Computed values

When tetragonal Ga2AlBAs4 (I-42m) is calculated with PET-OMAD-S (machine-learned potential), the formation energy is -0.19 eV per atom.
When rhombohedral copper germanide (Cu5Ge) (R32) is calculated with SOGGA, the formation energy is -0.06 eV per atom.
When rhombohedral ordered Ga0.4Al0.6N (R3m) is calculated with LDA (remark: doubtful: it includes the strain energy of another functional's geometry), the formation energy is -1.54 eV per atom.
We ran vdW-DF3-opt2 on monoclinic Nb2Mo2CN3 (P2/m) and found that its formation energy is -0.84 eV per atom.
When MgZnO2 (Pmc21) is calculated with LDA, the formation energy is -2.32 eV per atom.
We ran MACE-MPA-0 (machine-learned potential) on rhombohedral titanium nitride (Ti3N) (R-3c) and found that its formation energy is -0.99 eV per atom.
We ran LDA on trigonal intermetallic Ni2Ga2Al (P-3m1) and found that its formation energy is -0.55 eV per atom.
When orthorhombic La2CuAuZn4Sn2 (Amm2) is calculated with PET-OMAD-S (machine-learned potential), the formation energy is -0.47 eV per atom.
We ran SevenNet-l3i5 (machine-learned potential) on rhombohedral cadmium magnesium zinc selenide (CdMg2Zn2Se5) (R3m) and found that its formation energy is -0.89 eV per atom.
We ran HSE06 on tetragonal potassium cadmium zirconium oxide (K2CdZrO4) (I-4) (remark: doubtful: it relaxed to a cell whose proportions differ from the given one's by over 8%) and found that its formation energy is -2.12 eV per atom.
We ran MACE-MPA-0 (machine-learned potential) on monoclinic La2Ti2GeO9 (C2/m) and found that its formation energy is -3.15 eV per atom.
We ran optB88-vdW on orthorhombic ordered Ta0.5Nb0.5N (Amm2) and found that its formation energy is -1.25 eV per atom.
We ran LDA on rhombohedral In2GeS (R-3m) (remark: doubtful: it includes the strain energy of another functional's geometry) and found that its formation energy is -0.19 eV per atom.
When cubic SrPbFeNbO6 (F-43m) is calculated with vdW-DF (remark: not the ground state; doubtful: it includes the strain energy of another functional's geometry), the formation energy is -2.36 eV per atom.
We ran MS-B86bl on tetragonal intermetallic MoRu2Ag (P4/mmm) (remark: doubtful: it includes the strain energy of another functional's geometry) and found that its formation energy is 0.35 eV per atom.
We ran BEEF-vdW on orthorhombic ordered SnSb1.5As1.5 (Fmm2) and found that its formation energy is 0.02 eV per atom.